Computed values

crystal  theory  remark  Schottky barrier to the conduction band [eV]  Schottky barrier to the valence band [eV]
Nb₃Te(100) deposited on LaN(100)  r2SCAN+rVV10 with HSE06 band edges  this method failed a lab check: a barrier's change between two metals on one substrate  -0.385  1.03
ZrIr₃(110) deposited on P(010)  r2SCAN+rVV10 with HSE06 band edges  this method failed a lab check: a barrier's change between two metals on one substrate  0.115  0.278
I4/mmm ZrH2(101) on P-4m2 Si3Ge(110) [diamond structure (100)], fit 4  r2SCAN+rVV10 with HSE06 band edges  this method failed a lab check: a barrier's change between two metals on one substrate  0.310  0.515
Ag(111) deposited on CaGa₄O₇(110)  r2SCAN+rVV10 with HSE06 band edges  this method failed a lab check: a barrier's change between two metals on one substrate  1.32  3.17